DFT results

compound & symmetry & theory & result \\
\hline
cubic In8P7As & #216 & GFN1-xTB (tight binding) & cell volume per atom 27 Å3/atom \\
cubic CaZn2La & #225 & r2SCAN+D4 & density of states within about 0.2 eV of the Fermi energy 0.681 states/eV per atom \\